First-principles data

Q: What does r²SCAN give for SrYAlS4 in P21/m, monoclinic?
A: The mh* (∥ b) is 0.35 m_0, the mh at 20° to the (001) plane normal is 3.6 m_0 and the hole eff. mass (20° from a) is 5.5 m_0.

Q: What does r2SCAN+rVV10 give for C12H22N4O2 in Fdd2, orthorhombic?
A: The c-axis electron effective mass is 1.8 m_0 and the electron effective mass along a is 32 m_0.

Task: estimate the HSE result for K2EuTa2O7 in I4/mmm, tetragonal.
Answer: calculated band gap 0.66 eV

Task: estimate the r2SCAN+rVV10 result for C30H28CuN8O6S2 in P-1, triclinic.
Answer: bulk modulus B 12 GPa